Formula  Space group  Method  Calculated band gap [eV]
Ca$_{5}$Ga$_{4}$Sn  P4/mmm, no. 123  HISS+SOC  0.00